Simulation summary

crystal, space group, theory, bulk modulus [GPa]
Y2OTe2, P-6m2, PBE, 59